Computed values

In₂Ga₃O₆N in Pmma / hybrid DFT (HSE06) / calculated band gap 2.50 eV
Li4Ta2O7 in P-1 / hybrid DFT (HSE06) / calculated band gap 5.59 eV
ZnAl2SnN4 in P-42m / DD-r²SCANH with spin-orbit coupling / calculated band gap 3.31 eV
La₂YTa₂SbO₁₂ in C2/c / HSEsol / calculated band gap 5.14 eV
NaLiV₂Mo₂O₁₂ in R3 / DD-r²SCANH with spin-orbit coupling / calculated band gap 4.02 eV
BNH₂ in Pmma, start: r²SCAN / GW (G0W0@r²SCAN) / calculated band gap 5.55 eV
NiIrO₃ in R3̄ / DFT (r2SCAN) / calculated band gap 0.00 eV
Sc3Mg7N2 in R-3m / DFT (r2SCAN) / calculated band gap 0.00 eV
Pt4CuInBi3 in P-6m2 / DFT (r2SCAN) / calculated band gap 0.00 eV
MgAl₂SiN₄ in P2₁ / DD-r²SCANH / calculated band gap 6.20 eV
Cs2Rb3NaTa2O8 in R3 / PBE0 / calculated band gap 5.47 eV
Ra₃PbO in P6₃/mmc / r²SCAN+rVV10 / calculated band gap 0.39 eV